Calculated properties

| Formula | Case | Functional | Remark | Harmonic frequency [1/cm] |
|---|---|---|---|---|
| hydroxylated α-cristobalite SiO2(101) (single silanols, 4.9 OH/nm²) | band of the Si-O stretch of OH bonded to Si (mixed with the bend of OH bonded to Si; one mode per cell) at the reacting site after the step O-HfCl3* + H2O → O-HfCl2(OH)* + HCl (earlier: HfCl4 binds at O-H and loses Cl as HCl), supercell cross-section 1.6 nm² | r2SCAN+rVV10 | such values missed their lab check in r2SCAN+rVV10; the product may have lower forms | 926 |
| clean Si(111)-2×2 with adatoms | band of the Si-C stretch of CH3 bonded to Si (mixed with the wag of SiH2 bonded to C and Si; one mode per cell) at the reacting site after the step SiH3CH3(g) → SiH2CH3* + H* (at an adatom and the nearest rest atom (bare Si and bare Si)), 1.5 nm² cell | DFT-PBEsol | the product may have lower forms | 694 |